First-principles data

- Mo1 S2 Se6 W3 (P3m1, #156), +0.8% biaxial strain parallel to (0001): PBE+D3(BJ) reciprocal of the direction-averaged inverse hole effective mass 1.038 m₀, energy difference ΔE with respect to the unstrained lattice 1.745 meV/atom, average in-plane stress (tensile positive) 1.908 GPa